DFT results

compound, space group, case, theory, result
SnZn₂SiN₄, Pmn2₁, V_Si center, HSE06, ε(+2/+1) − E_v 1.26 eV; E_c − ε(+2/+1) 1.29 eV; ε(+1/0) − E_v 1.67 eV; E_c − ε(+1/0) 0.88 eV
BaBPO₅, P3₁21, "(21-30) face, top layer O, then half a layer of O, BaP (out of Ba₂BP₂O₂), O (out of 3 O), O (out of BO₂), O, half a layer of O, BaBP (out of Ba₂BP₂O₂), BO₂, O, 3 O, O, BO (out of BO₂) and BaP, from the bulk band edges", r2SCAN, CBM depth below vacuum 0.61 eV